DFT results

When tetragonal Ti$_2$CoCu (#123) is calculated with r²SCAN, the average QTAIM atomic volume of Ti is 10.5 Å3, the average QTAIM atomic volume of Co is 17.8 Å3 and the average QTAIM atomic volume of Cu is 16.9 Å3.
When orthorhombic RbAuS (#63) is calculated with r2SCAN+rVV10 shifted to the HSE06 gap, the energy at which direct absorption first reaches 1 per micrometre is 3.43 eV, the calculated E$_{onset}$ − E$_g$ is 0.55 eV, the energy at which direct absorption first reaches 10 per micrometre is 3.79 eV, the absorption coefficient at 589 nm from direct transitions is 0.00 per μm and the ideal solar conversion efficiency of a 0.5 micron thick PV cell without phonon-assisted absorption is 1.9 %.